Computed values

Q: What does PBE0-D3(BJ)/SMD//B3LYP-D4 give for the wet-etch step in which aqueous HF2⁻ breaks the Ti-O bond of the TiO2 cluster model Ti(OH)3-OTi(OH)3 (with 6 extra explicit water molecules and 1 M etchant, route where the new group first attaches to the metal) (remark: this method missed its lab check; the change with temperature is unreliable; a lower path may exist; the metal has fewer neighbors than in many solids, so may react far more easily than its film; the metal may hold too few waters; ωB97M-V's barriers on metals are below measured ones; forms with a further bridge, which can be much lower, were left out)?
A: The log10 of the Eyring rate per bond in s⁻¹ (80 °C, 1 mol/L of etchant) is 7.0.

Task: estimate the ωB97M-V/SMD//B3LYP-D4 result for the breaking of the In-As bond in a cluster model of InAs, InCl2(H2O)-AsH2, on reaction with H3PO4 in the aqueous phase (with 3 extra explicit water molecules and 1 M etchant, route where the new group first attaches to the metal) (remark: this method missed its lab check; the change with temperature is unreliable; the metal has fewer neighbors than in many solids, so may react far more easily than its film; the metal may hold too few waters; ωB97M-V's barriers on metals are below measured ones).
Answer: log10 of the Eyring rate per bond in s⁻¹ (80 °C, 1 mol/L of etchant) 2.4 and log10 of the Eyring rate per bond in s⁻¹ (160 °C, 1 mol/L of etchant) 2.4

Task: estimate the ωB97M-V/C-PCM//B3LYP-D4 result for the breaking of the Si–N bond by an aqueous H2F3⁻ ion in a Si(OSiH3)3-NHSiH3 cluster representing silicon oxynitride (associative attack at 1 molar etchant, with 3 more water molecules included explicitly) (remark: this method missed its lab check; the change with temperature is unreliable; ωB97M-V's Si-N barriers are far below those from measured etch rates).
Answer: log10 of the Eyring rate per bond in s⁻¹ (80 °C, 1 mol/L of etchant) 1.6

Q: What does r2SCAN-D4/SMD//B3LYP-D4 give for the aqueous cleavage of the Zn-O bond of Zn(OH)(H2O)2-OSn(OH)3 (a cluster model of an oxide of In, Ga, Zn or Sn, such as IGZO or ITO) by water (hydrolysis pathway, in pure water, 3 extra water molecules treated explicitly) (remark: this method missed its lab check; the change with temperature is unreliable; the metal has fewer neighbors than in many solids, so may react far more easily than its film; the metal may hold too few waters; ωB97M-V's barriers on metals are below measured ones; forms with a further bridge, which can be much lower, were left out)?
A: The log10 of the Eyring rate per bond in s⁻¹ (80 °C, in pure water) is 7.9 and the log10 of the Eyring rate per bond in s⁻¹ (160 °C, in pure water) is 9.0.

Q: What does LC-ωPBE-D3(BJ)/SMD//B3LYP-D4 give for Si–H bond scission by HF(aq) in the SiH(SiH3)2–H cluster model of Si (associative attack at 1 molar etchant, with 6 more water molecules included explicitly) (remark: this method missed its lab check; the change with temperature is unreliable)?
A: The log10 of the Eyring rate per bond in s⁻¹ (80 °C, 1 mol/L of etchant) is -1.4.

Q: What does r2SCAN-D4/SMD//B3LYP-D4 give for Si–Si bond cleavage by water in the Si cluster model Si(SiH3)(OH)2-SiH3 in the aqueous phase (pure water, 2 explicit water molecules added, direct reaction, no adduct formed) (remark: this method missed its lab check; the change with temperature is unreliable; a lower path may exist)?
A: The log10 of the Eyring rate per bond in s⁻¹ (80 °C, in pure water) is -1.6 and the log10 of the Eyring rate per bond in s⁻¹ (160 °C, in pure water) is -0.4.

Q: What does LC-ωPBE-D3(BJ)/SMD//B3LYP-D4 give for OH⁻-mediated Si–N bond breaking with N(CH3)4⁺ participation in the SiCN model compound Si(CH3)3-NHSiH3 in water (microsolvated by 3 additional H2O, c(preassociated etchant) = 1 mol/L, associative path) (remark: this method missed its lab check; the change with temperature is unreliable; ωB97M-V's Si-N barriers are far below those from measured etch rates)?
A: The log10 of the Eyring rate per bond in s⁻¹ (80 °C, 1 mol/L of preassociated etchant) is -3.1.

Q: What does LC-ωPBE-D3(BJ)/SMD//B3LYP-D4 give for SiH2F-SiH3 + HF2⁻ + NH4⁺ (aqueous Si–Si cleavage, Si cluster model) (microsolvated by 3 additional H2O, c(preassociated etchant) = 1 mol/L, associative path) (remark: this method missed its lab check; the change with temperature is unreliable)?
A: The log10 of the Eyring rate per bond in s⁻¹ (80 °C, 1 mol/L of preassociated etchant) is -1.6.

Task: estimate the PBE0-D3(BJ)/SMD//B3LYP-D4 result for aqueous Ge-O scission with F⁻ as the etching species (Ge(OH)3-OGe(OH)3 cluster for GeO2) (associative attack at 1 molar etchant, with 2 more water molecules included explicitly) (remark: this method missed its lab check; the change with temperature is unreliable).
Answer: log10 of the Eyring rate per bond in s⁻¹ (80 °C, 1 mol/L of etchant) 4.9

Q: What does LC-ωPBE-D3(BJ)/SMD//B3LYP-D4 give for H3O⁺-mediated Si–O bond hydrolysis in Si(OSiH3)(OH)2–OSiH3 (SiO2 cluster model) in aqueous solution (etchant at 1 mol/L, no additional explicit waters, associative path) (remark: this method missed its lab check; the change with temperature is unreliable; with so few waters the barrier may be far off)?
A: The log10 of the Eyring rate per bond in s⁻¹ (80 °C, 1 mol/L of etchant) is 0.4 and the log10 of the Eyring rate per bond in s⁻¹ (160 °C, 1 mol/L of etchant) is 1.7.

Q: What does PBE0-D3(BJ)/SMD//B3LYP-D4 give for H2O, assisted by NH3, cleaving the Si-Si bond of Si(OH)F-Si in water on an edge of a ten-atom silicon cluster capped with H modelling a (100) surface (associative attack at 1 molar etchant, with 3 more water molecules included explicitly) (remark: this method missed its lab check; the change with temperature is unreliable)?
A: The log10 of the Eyring rate per bond in s⁻¹ (80 °C, 1 mol/L of etchant) is 4.8.

Task: estimate the ωB97M-V/C-PCM//B3LYP-D4 result for the breaking of the Si-Ge bond in a cluster model of SiGe, Si(GeH3)(OH)F-GeH3, on reaction with HF in the aqueous phase (associative attack at 1 molar etchant, with 3 more water molecules included explicitly) (remark: this method missed its lab check; the change with temperature is unreliable; ωB97M-V's barriers for Ge and SiGe are far above those from measured etch rates).
Answer: log10 of the Eyring rate per bond in s⁻¹ (80 °C, 1 mol/L of etchant) 2.0

Task: estimate the PBE0-D3(BJ)/SMD//B3LYP-D4 result for the aqueous cleavage of the Ge-Si bond of GeH3-SiH3 (a cluster model of SiGe) by OH⁻ with N(CH3)4⁺ (3 further explicit waters, etchant at 1 mol/L, its parts already together, direct path with no adduct) (remark: this method missed its lab check; the change with temperature is unreliable; ωB97M-V's barriers for Ge and SiGe are far above those from measured etch rates).
Answer: log10 of the Eyring rate per bond in s⁻¹ (80 °C, 1 mol/L of preassociated etchant) -3.9

Task: estimate the r2SCAN-D4/SMD//B3LYP-D4 result for Si–N bond cleavage in the silicon nitride cluster model Si(NH2)(OH)2-NHSiH3 by two HF molecules in aqueous solution (microsolvated by 3 additional H2O, c(preassociated etchant) = 1 mol/L, associative path) (remark: this method missed its lab check; the change with temperature is unreliable; probably overstates the barrier, as another protonated group would leave first; ωB97M-V's Si-N barriers are far below those from measured etch rates).
Answer: log10 of the Eyring rate per bond in s⁻¹ (80 °C, 1 mol/L of preassociated etchant) 9.3

Task: estimate the DLPNO-CCSD(T)/CBS//B3LYP-D4 plus ωB97M-V/SMD solvation result for H3O⁺-mediated Si–N hydrolysis in the SiN_x cluster model SiF3-N(SiH3)2 in aqueous acid (associative path, 1 extra explicit water, 1 M etchant) (remark: this method missed its lab check; the change with temperature is unreliable; with so few waters the barrier may be far off; ωB97M-V's Si-N barriers are far below those from measured etch rates).
Answer: log10 of the Eyring rate per bond in s⁻¹ (80 °C, 1 mol/L of etchant) -2.4 and log10 of the Eyring rate per bond in s⁻¹ (160 °C, 1 mol/L of etchant) -1.1

Q: What does ωB97M-V/C-PCM//B3LYP-D4 give for the aqueous hydrolysis by water of the Zr-O bond in the zirconium silicate cluster model Zr(OSiH3)2(OH)-OSiH3 (hydrolysis pathway, in pure water, 3 extra water molecules treated explicitly) (remark: this method missed its lab check; the change with temperature is unreliable; the metal has fewer neighbors than in many solids, so may react far more easily than its film; the metal may hold too few waters; ωB97M-V's barriers on metals are below measured ones; forms with a further bridge, which can be much lower, were left out)?
A: The log10 of the Eyring rate per bond in s⁻¹ (80 °C, in pure water) is 2.9 and the log10 of the Eyring rate per bond in s⁻¹ (160 °C, in pure water) is 4.6.